{"formula": "fluorinated m-HfO₂(1̄11) at a coverage of 18.3 F atoms nm⁻²", "case": "surface F atom (bonded to Hf; 0.5 Å below the adsorbate-free surface's top heavy atom) beside intact adsorbed BuSH, surface concentration Γ = 0.76 nm⁻²", "xc": "PBEsol ΔSCF on r2SCAN+rVV10 geometries", "remark": "its lab check passed, but had no case like this; the surface is metastable, as it has a lower form; a bond of the surface opens", "F 1s BE (vs. E_vac of the adsorbate-free surface, one-point calibration to experiment) [eV]": 691.07}
{"formula": "pristine copper (111) substrate", "case": "F atom (in F5Mo; bonded to Mo, and to Cu of the surface; F-Mo 2.04 Å, F-surface Cu 2.09 Å; one of 2 alike) of the adsorbed product of the step MoF6 → MoF5* + F*, surface concentration Γ = 1.14 nm⁻²", "xc": "PBEsol ΔSCF on r2SCAN+rVV10 geometries", "remark": "its lab check passed, but had no case like this; may be in another magnetic state; the product may have lower forms", "BE(F 1s) relative to the Fermi edge with single-line experimental calibration [eV]": 683.22}
{"formula": "anatase TiO₂(001) hydroxylated to 4.7 terminal OH groups/nm²", "case": "F atom (bonded to Ti of the surface; one of 2 alike) of reacted F2 (split into 2 × F (on Ti)), surface concentration Γ = 0.78 nm⁻²", "xc": "PBEsol ΔSCF on r2SCAN+rVV10 geometries", "remark": "its lab check passed, but had no case like this; the real surface's full reconstruction is left out; other products may be lower", "F 1s BE (vs. E_vac of the adsorbate-free surface, one-point calibration to experiment) [eV]": 689.63}
{"formula": "amorphous Al₂O₃ with 7.2 F atoms/nm²", "case": "F atom (in CF; bonded to C) of reacted CF2 (split into CF (on Al and O) and F (on Al)), surface concentration Γ = 0.90 nm⁻²", "xc": "PBEsol ΔSCF on r2SCAN+rVV10 geometries", "remark": "its lab check passed, but had no case like this; one small patch, and a learned potential made the glass; the surface is metastable, as it has a lower form; other products may be lower", "F 1s BE (vs. E_vac of the adsorbate-free surface, one-point calibration to experiment) [eV]": 693.82}
{"formula": "bare Co(0001)", "case": "F atom (bonded to N; one of 3 alike) of intact adsorbed NF3, coverage 1.19 per nm²", "xc": "PBEsol ΔSCF on r2SCAN+rVV10 geometries", "remark": "its lab check passed, but had no case like this; at best metastable, as a reacted form is lower", "BE(F 1s) relative to the Fermi edge with single-line experimental calibration [eV]": 685.84}
{"formula": "bare β-Si3N4(0001)", "case": "F atom (in C2F3; bonded to C; F-C 1.31 Å) of reacted hexafluorobutadiene (split into C2F3 (on N and Si), C2F2 (on N and Si) and F (on Si)), coverage 0.67 per nm²", "xc": "r2SCAN ΔSCF on r2SCAN+rVV10 geometries", "remark": "its lab check passed, but had no case like this; the surface is metastable, as it has a lower form; other products may be lower; less sure, as electrons probably drifted into a level that the hole pulls down", "F 1s BE (vs. E_vac of the adsorbate-free surface, one-point calibration to experiment) [eV]": 693.57}
{"formula": "bare bixbyite In2O3(111)", "case": "F atom (in F5Mo; bonded to Mo; one of 2 alike) of reacted MoF6 (split into F5MoO (with O from the slab, on In) and F (on In)), coverage 0.56 per nm²", "xc": "r2SCAN ΔSCF on r2SCAN+rVV10 geometries", "remark": "its lab check passed, but had no case like this; other products may be lower; less sure, as electrons probably drifted into a level that the hole pulls down", "F 1s BE (vs. E_vac of the adsorbate-free surface, one-point calibration to experiment) [eV]": 691.17}
{"formula": "fluorinated wurtzite ZnO(10-10), with 11.9 F per nm²", "case": "F atom (in F6W; bonded to W, and to Zn of the surface; one of 3 alike) of reacted WF6 (split into F5W (on O and Zn) and F (on Zn)), coverage 0.75 per nm²", "xc": "r2SCAN ΔSCF on r2SCAN+rVV10 geometries", "remark": "its lab check passed, but had no case like this; the surface is metastable, as it has a lower form; other products may be lower", "F 1s BE (vs. E_vac of the adsorbate-free surface, one-point calibration to experiment) [eV]": 692.08}
{"formula": "model 2 of an amorphous SiO₂ film on amorphous InGaZnO₄", "case": "added F atom (bonded to 1 Si at 1.61 Å; 2.1 Å into the amorphous SiO2 from the interface) at an O vacancy with added 2 F (charge 0; 1.8 Å into the amorphous SiO2 from the interface) in a stack", "xc": "HSE06 ΔSCF", "remark": "atoms' shifts narrowly missed their lab check; one small model of the interface", "XPS binding energy of F 1s from the valence-band edge of amorphous InGaZnO₄, with single-line calibration to experiment [eV]": 684.02}